DFT results

MgNi6In5 (C2/m) / SevenNet-l3i5 (machine-learned potential) / incompressibility: 118 GPa
BaPdSbO6 (P312), neutral hydrogen at an interstitial site (H_i), 27-atom cell, from the pure elements / PBEsol / defect formation enthalpy ΔH_f: -2.0 eV
MgO8Cl2 (P21/c), sulfur atom occupying an oxygen lattice site (SO) (site 4 of 4), 1 in 32 / PBEsol (remark: doubtful: the cell isn't fully relaxed) / substitutional energy: 2.8 eV
Ru4RhAl5 (P4/m), (110)-oriented surface, 9.4 Å film / r²SCAN / average nearest-neighbor distance ⟨d_NN⟩: 2.516 Å / geometric slab thickness excluding atomic radii: 8.243 Å / minimum nearest-neighbour distance: 2.465 Å
ZrRhAs (Pnma), (010)-oriented surface, 5.9 Å film / HSE06 (remark: doubtful: it includes the strain energy of another functional's geometry) / surface energy: 2.1 J/m^2
NbMo3Se6Te2 (P1), chlorine atom occupying a selenium lattice site (ClSe) (site 1 of 6), 1 in 12 / HSE06+D3(BJ) / substitutional energy: 0.6 eV
LaSnSe (P4/nmm), (100)-oriented surface, 4.2 Å film / HSE06 (remark: doubtful) / theoretical electronic band gap: 0.7 eV
GeSiC (Cm) / GFN1-xTB (tight binding) / electronic density of states near the Fermi level (within about 0.4 eV): 0.103 states/eV per atom
FePt3Ga (C2/c), (001) surface, 6.6 Å film / r²SCAN (remark: doubtful) / spin polarization near the Fermi level: -16.75 %
InGaAs2 (Pmc21), (010)-oriented surface, 7.2 Å film / MGGAC / conduction band minimum below the vacuum level: 3.8 eV
SiBiTe3 (P-31m) / rev-vdW-DF2 / elastic tensor component C44: 9.37 GPa / ν_H: 0.274
Fe3PtNi4 (I4/mmm), neutral nickel on the platinum site (NiPt), 32-atom cell, from the pure elements / r²SCAN+rVV10 / defect formation enthalpy ΔH_f: 0.5 eV
RbPS3 (Immm), antimony atom occupying a phosphorus lattice site (SbP), 1 in 8 / r²SCAN / substitutional energy: 1.2 eV
hexagonal La2O2S, (11-20)-oriented surface, 6.0 Å film / PBEsol / ionization energy: 4.0 eV
Ti4InGeC2 (P-6m2), (11-20)-oriented surface, 4.6 Å film / HSE06 / work function Φ: 3.6 eV
Mg3AgIn12 (P4/mmm), neutral nitrogen at an interstitial site (N_i), 32-atom cell / r²SCAN / maximum host-atom displacement: 0.370 Å
CaPt2Ga2, (100)-oriented slab, about 8 Å thick (on the ordered crystal's own axes) / r²SCAN / work function Φ: 3.9 eV
Cs3Rb2I5 (C2/m), (100)-oriented surface, 15.3 Å film / HISS / theoretical min. direct gap: 4.167 eV
Hf2NbTe6, free-standing 2D crystal / r²SCAN+D3(BJ)-ATM / electronic density of states near the Fermi level (within about 0.4 eV): 0.470 states/eV per atom
NbPtPd4 (Cmmm), (100)-oriented surface, 7.8 Å film / HSE06 / theoretical electronic band gap: 0.0 eV
Ti5NbC2N4 (P3m1) / r²SCAN+D3(BJ)-ATM / electronic density of states near the Fermi level (within about 0.4 eV): 0.329 states/eV per atom
Y8Si3Te3Se (R-3m), neutral yttrium vacancy (VY) (6-fold site), 30-atom cell / optPBE-vdW / electronic density of states near the Fermi level (within about 0.4 eV): 0.478 states/eV per atom
Ca4AlSn3 (I4/mcm), (101) surface, 13.3 Å film / HSE06 / electronic density of states near the Fermi level (within about 0.2 eV): 0.223 states/eV per atom
Y2Rh3Au (R-3m), neutral yttrium on the rhodium site (YRh), 24-atom cell / HSE06 / electronic density of states near the Fermi level (within about 0.4 eV): 0.584 states/eV per atom
Rb2ThSnS4 (P2/m), neutral sulfur vacancy (VS) (next to 1 Sn and 2 Th), 32-atom cell / HISS / theoretical largest spacing between adjacent energy levels near the Fermi level: 1.226 eV / theoretical HOMO-LUMO gap: 1.226 eV
Ba2Sn3O8 (C2/m) / HSE06 / absorption edge at α = 10 μm⁻¹: 5.311 eV / reflectivity R(λ = 589 nm): 8.843 % / real part of the complex refractive index at 589 nm: 1.846 / extinction coefficient k at 589 nm: 0.000 / real part of the complex refractive index at 193 nm: 2.099 / extinction coefficient k at 193 nm: 0.330
Fe5Sn (C2/m), (010)-oriented surface, 8.2 Å film / PBEsol / theoretical electronic band gap: 0.0 eV
ZrVGe (I4/mmm) / PBEsol+SOC / theoretical electronic band gap: 0.0 eV
Nb2Cr3Si (P63/mmc), neutral chromium on the niobium site (CrNb), 36-atom cell / PBEsol / electronic density of states near the Fermi level (within about 0.4 eV): 0.665 states/eV per atom
KFeAgF6 (C2) / PBEsol / average volume per atom: 17 Å³ per atom
CaWO4 (I41/amd), (100)-oriented surface, 11.0 Å film / HISS / conduction band minimum below the vacuum level: 2.6 eV
Zr3IrN (Cmcm), neutral B interstitial, 30-atom cell, from the pure elements / r²SCAN / defect formation enthalpy ΔH_f: 0.2 eV